Task: estimate the rev-vdW-DF2 result for the AlH2(acac) fragment on mixed-terminated (Al/Ru) RuAl(110) (acac: acetylacetonate) (remark: this method missed its lab check on binding energies).
Answer: adsorption Gibbs free energy ΔG_ads(T, p) at T = 200 °C and p = 10 Pa, harmonic approximation -2.39 eV, adsorption Gibbs free energy ΔG_ads(T, p) at T = 300 °C and p = 10 Pa, harmonic approximation -2.11 eV and adsorption Gibbs free energy ΔG_ads(T, p) at T = 400 °C and p = 10 Pa, harmonic approximation -1.84 eV

Q: What does RPBE//rev-vdW-DF2 give for c-C(CH2)CHCHCHCH on HfN(100) with mixed Hf/N termination (remark: the same calculation in rev-vdW-DF2 missed its lab check on binding energies)?
A: The adsorption Gibbs free energy ΔG_ads(T, p) at T = 200 °C and p = 10 Pa, harmonic approximation is -0.69 eV, the adsorption Gibbs free energy ΔG_ads(T, p) at T = 300 °C and p = 10 Pa, harmonic approximation is -0.42 eV and the adsorption Gibbs free energy ΔG_ads(T, p) at T = 400 °C and p = 10 Pa, harmonic approximation is -0.15 eV.

Task: estimate the optB88-vdW//rev-vdW-DF2 result for Ni(iPr-amd)2 adsorbed on Ni/Si-terminated NiSi(010) (axes b < a < c) (iPr-amd: N,N'-diisopropylacetamidinate) (remark: the same calculation in rev-vdW-DF2 missed its lab check on binding energies; the surface itself rearranges).
Answer: adsorption Gibbs free energy ΔG_ads(T, p) at T = 200 °C and p = 10 Pa, harmonic approximation -2.05 eV, adsorption Gibbs free energy ΔG_ads(T, p) at T = 300 °C and p = 10 Pa, harmonic approximation -1.68 eV and adsorption Gibbs free energy ΔG_ads(T, p) at T = 400 °C and p = 10 Pa, harmonic approximation -1.31 eV

Q: What does r²SCAN+rVV10//rev-vdW-DF2 give for the C(CH3)(SiI3)CHCHCHCH ring adsorbed on the silicon-terminated (210) face of HfSi (axes ordered b < c < a) (remark: the same calculation in rev-vdW-DF2 missed its lab check on binding energies; an adsorbate has partly split; some starts fell apart, so it may be short-lived)?
A: The adsorption Gibbs free energy ΔG_ads(T, p) at T = 200 °C and p = 10 Pa, harmonic approximation is -0.95 eV, the adsorption Gibbs free energy ΔG_ads(T, p) at T = 300 °C and p = 10 Pa, harmonic approximation is -0.65 eV and the adsorption Gibbs free energy ΔG_ads(T, p) at T = 400 °C and p = 10 Pa, harmonic approximation is -0.35 eV.

Q: What does r²SCAN+rVV10//rev-vdW-DF2 give for adsorbed Al(CH3)2I on the Al-terminated ZrAl3(110) slab in the D0₂₃ structure (remark: the same calculation in rev-vdW-DF2 missed its lab check on binding energies; some starts fell apart, so it may be short-lived)?
A: The adsorption Gibbs free energy ΔG_ads(T, p) at T = 200 °C and p = 10 Pa, harmonic approximation is -0.19 eV, the adsorption Gibbs free energy ΔG_ads(T, p) at T = 300 °C and p = 10 Pa, harmonic approximation is 0.10 eV and the adsorption Gibbs free energy ΔG_ads(T, p) at T = 400 °C and p = 10 Pa, harmonic approximation is 0.38 eV.

Task: estimate the rev-vdW-DF2 result for SiH3Br on (110)-oriented tetragonal MoSi2 with a mixed Mo/Si terminating layer (remark: this method missed its lab check on binding energies).
Answer: adsorption Gibbs free energy ΔG_ads(T, p) at T = 200 °C and p = 10 Pa, harmonic approximation -0.57 eV, adsorption Gibbs free energy ΔG_ads(T, p) at T = 300 °C and p = 10 Pa, harmonic approximation -0.32 eV and adsorption Gibbs free energy ΔG_ads(T, p) at T = 400 °C and p = 10 Pa, harmonic approximation -0.07 eV

Q: What does optB88-vdW//rev-vdW-DF2 give for O2 adsorbed on the Al-terminated Ni2Al3(10-11) surface (remark: the same calculation in rev-vdW-DF2 missed its lab check on binding energies; some starts fell apart, so it may be short-lived)?
A: The adsorption Gibbs free energy ΔG_ads(T, p) at T = 200 °C and p = 10 Pa, harmonic approximation is -2.91 eV, the adsorption Gibbs free energy ΔG_ads(T, p) at T = 300 °C and p = 10 Pa, harmonic approximation is -2.67 eV and the adsorption Gibbs free energy ΔG_ads(T, p) at T = 400 °C and p = 10 Pa, harmonic approximation is -2.42 eV.

Q: What does r²SCAN+rVV10//rev-vdW-DF2 give for Al(C2H5)2(dmap) adsorbed on Al/Cu-terminated θ-CuAl2(101) (dmap: 1-dimethylamino-2-propoxide) (remark: the same calculation in rev-vdW-DF2 missed its lab check on binding energies)?
A: The adsorption Gibbs free energy ΔG_ads(T, p) at T = 200 °C and p = 10 Pa, harmonic approximation is -0.34 eV, the adsorption Gibbs free energy ΔG_ads(T, p) at T = 300 °C and p = 10 Pa, harmonic approximation is -0.05 eV and the adsorption Gibbs free energy ΔG_ads(T, p) at T = 400 °C and p = 10 Pa, harmonic approximation is 0.24 eV.